GeBi2Sb2Se7 (space group P3m1), +4.5% shear strain between [1-100] and [0001] | PBE0@PBE (remark: doubtful: the step to a band edge, which was taken from another method's bands, may not hold here) | calculated minimum direct energy gap: 0.706 eV
LaO₆TeV (space group Cc, #9) | PBE+U | formation energy from the elements: -2.60 eV atom⁻¹
lead selenide, two-dimensional (2D) nanosheet | LDA | ionization energy: 4.60 eV
LiHNb2O6 (space group R3) | PBE | directional harmonic mean hole mass ⟨1/mh*⟩⁻¹: 1.811 m_0